Computed values

## monoclinic CuRhO₂ [C2/m, #12]
DFT (PBEsol) results
lattice constant a: 5.319 angstrom
length of lattice vector b: 3.071 angstrom
lattice parameter c: 5.921 angstrom
crystal density: 7.142 g cm⁻³
mean NN distance: 1.879 angstrom
mean interatomic distance between rhodium and its 6 nearest neighbouring atoms: 2.034 angstrom

## SrLaAgSSe2 [Cmcm]
HSE06 hybrid DFT results
lattice constant a: 4.269 angstrom
length of lattice vector b: 13.72 angstrom
lattice parameter c: 10.85 angstrom
crystal density: 5.482 g cm⁻³
mean NN distance: 2.739 angstrom

## rhombohedral ordered Mg₀.₅Zn₀.₅Se [R3m, #160], -1.2% (0001) biaxial strain
r2SCAN meta-GGA results
lattice constant a: 4.050 angstrom
lattice parameter c: 20.32 angstrom
crystal density: 4.274 g cm⁻³
mean NN distance: 2.473 angstrom
minimum first-shell distance around Mg: 2.518 angstrom
maximum distance from Mg to its first-shell neighbors: 2.573 angstrom

## monoclinic InGaSb₂Se₂Te₄ [Pm, #6]
r²SCAN+D3(BJ) results
lattice constant a: 7.167 angstrom
length of lattice vector b: 4.050 angstrom
lattice parameter c: 10.19 angstrom
crystal density: 6.272 g cm⁻³
mean NN distance: 2.786 angstrom
β angle of the conventional unit cell: 101.0 degrees